Simulation summary

BaGd2Se3 (P-3m1) (on the lattice of BaLa2Se3) was studied in PBEsol, where its average nearest-neighbor distance ⟨dNN⟩ equals 3.041 angstrom and its mean distance between the gadolinium site and the 6 closest atoms equals 2.990 angstrom.

MnB4 (Pnnm) (+2.25% uniaxial strain along [100], other dimensions held) was studied in r2SCAN, where its average nearest-neighbor distance ⟨dNN⟩ equals 1.774 angstrom, its smallest first-neighbour distance of boron equals 1.713 angstrom and its longest B bond length in the first coordination shell equals 2.162 angstrom.

Within HSE06, K2ZrBr5Cl (I4mm) (on the lattice of Rb2ZrBr5Cl) is found to have an average nearest-neighbor distance ⟨dNN⟩ of 2.852 angstrom and a mean distance between the potassium site and the 12 closest atoms of 3.834 angstrom.

Within HSE06, Li4Pb2S5O (Cm) (on the lattice of Li4Ge2S5O) is found to have an average nearest-neighbor distance ⟨dNN⟩ of 2.162 angstrom and a mean distance between the lead site and the 4 closest atoms of 2.361 angstrom.

Cs2InBiI6 (R3) (+0.75% shear strain between [1-100] and [0001]) was studied in PBEsol, where its average nearest-neighbor distance ⟨dNN⟩ equals 3.244 angstrom, its smallest first-neighbour distance of iodine equals 3.063 angstrom and its longest I bond length in the first coordination shell equals 3.211 angstrom.

silicon dioxide (P21) (+1.5% shear strain between [100] and [010]) was studied in r2SCAN, where its average nearest-neighbor distance ⟨dNN⟩ equals 1.607 angstrom, its smallest first-neighbour distance of oxygen equals 1.602 angstrom and its longest O bond length in the first coordination shell equals 1.615 angstrom.

Ru6In5P (Immm) (on the lattice of Ru6Al5P) was studied in r2SCAN, where its average nearest-neighbor distance ⟨dNN⟩ equals 2.479 angstrom and its mean distance between the indium site and the 14 closest atoms equals 2.749 angstrom.

MgSn3O4 (I4mm) (+3.6% shear strain between [110] and [001]) was studied in r2SCAN+D3(BJ), where its average nearest-neighbor distance ⟨dNN⟩ equals 2.119 angstrom, its smallest first-neighbour distance of tin equals 2.180 angstrom and its longest Sn bond length in the first coordination shell equals 2.276 angstrom.

Within r2SCAN, BaIrRh2In4 (R-3m) (+4.5% biaxial strain in the (11-20) plane, other dimensions held) is found to have an average nearest-neighbor distance ⟨dNN⟩ of 2.881 angstrom, a smallest first-neighbour distance of iridium of 2.786 angstrom and a longest Ir bond length in the first coordination shell of 2.892 angstrom.

Within HSE06, YGaO3 (Pm-3m) (on the lattice of LaGaO3) is found to have an average nearest-neighbor distance ⟨dNN⟩ of 2.097 angstrom and a mean distance between the yttrium site and the 12 closest atoms of 2.739 angstrom.

CoPdSn6 (R-3) (on the lattice of CoCuSn6) was studied in PBEsol, where its average nearest-neighbor distance ⟨dNN⟩ equals 2.489 angstrom and its mean distance between the palladium site and the 6 closest atoms equals 2.651 angstrom.

Ti3Si (Pm-3n) (on the lattice of V3Si) was studied in PBEsol, where its average nearest-neighbor distance ⟨dNN⟩ equals 2.401 angstrom and its mean distance between the titanium site and the 14 closest atoms equals 2.710 angstrom.

Within r2SCAN, MgIrRhAl (F-43m) (+3% biaxial strain in the (001) plane, other dimensions held) is found to have an average nearest-neighbor distance ⟨dNN⟩ of 2.672 angstrom, a smallest first-neighbour distance of rhodium of 2.672 angstrom and a longest Rh bond length in the first coordination shell of 2.672 angstrom.

Within r2SCAN, Ga5AlN3P3 (P3m1) (on the lattice of Ga5AlN3As3) is found to have an average nearest-neighbor distance ⟨dNN⟩ of 2.109 angstrom and a mean distance between the phosphorus site and the 4 closest atoms of 2.325 angstrom.

Mn4FeRu3Ni4Ga4 (P-43m) (+1.5% uniaxial strain along [111], other dimensions held) was studied in r2SCAN, where its average nearest-neighbor distance ⟨dNN⟩ equals 2.514 angstrom, its smallest first-neighbour distance of nickel equals 2.515 angstrom and its longest Ni bond length in the first coordination shell equals 2.939 angstrom.

Ta2VFe3 (R-3m) (+4.5% biaxial strain in the (0001) plane, other dimensions held) was studied in PBEsol, where its average nearest-neighbor distance ⟨dNN⟩ equals 2.511 angstrom, its smallest first-neighbour distance of vanadium equals 2.389 angstrom and its longest V bond length in the first coordination shell equals 2.389 angstrom.

Within r2SCAN+rVV10, PbGe8C7 (P3m1) is found to have an average nearest-neighbor distance ⟨dNN⟩ of 2.005 angstrom, a cell parameter a of 3.130 angstrom and a mean distance between the lead site and the 3 closest atoms of 2.282 angstrom.

Sn3Ge3Se5Te (P4mm) (+1.6% biaxial strain in the (001) plane, other dimensions held) was studied in HSE06, where its average nearest-neighbor distance ⟨dNN⟩ equals 2.711 angstrom, its smallest first-neighbour distance of tellurium equals 2.813 angstrom and its longest Te bond length in the first coordination shell equals 3.289 angstrom.

Within PBEsol, Lu3TiO (P4/mmm) (on the lattice of Gd3TiO) is found to have an average nearest-neighbor distance ⟨dNN⟩ of 2.568 angstrom and a mean distance between the lutetium site and the 2 closest atoms of 2.374 angstrom.

Hf4NbGa3 (I4/mmm) (on the lattice of Ti4NbGa3) was studied in r2SCAN, where its average nearest-neighbor distance ⟨dNN⟩ equals 2.715 angstrom and its mean distance between the hafnium site and the 14 closest atoms equals 2.931 angstrom.

Within r2SCAN, Ba2Co3P3 (Immm) (on the lattice of Ba2Pd3P3) is found to have an average nearest-neighbor distance ⟨dNN⟩ of 2.584 angstrom and an average distance from the Co site to the atoms in its nearest-neighbour shell of 2.433 angstrom.

La2CoGa8 (P4/mmm) (+2% uniaxial strain along [100], other dimensions held) was studied in r2SCAN, where its average nearest-neighbor distance ⟨dNN⟩ equals 2.823 angstrom, its smallest first-neighbour distance of lanthanum equals 3.093 angstrom and its longest La bond length in the first coordination shell equals 3.459 angstrom.

TiSnS2Se2 (Cm) (-2.4% uniaxial strain along [010], other dimensions held) was studied in r2SCAN+D3(BJ), where its average nearest-neighbor distance ⟨dNN⟩ equals 2.499 angstrom, its smallest first-neighbour distance of tin equals 2.548 angstrom and its longest Sn bond length in the first coordination shell equals 2.687 angstrom.

Within r2SCAN+D3(BJ), Hf2SnTe6 (C2/m) (on the lattice of Hf2VTe6) is found to have an average nearest-neighbor distance ⟨dNN⟩ of 2.852 angstrom and a mean distance between the tin site and the 6 closest atoms of 2.922 angstrom.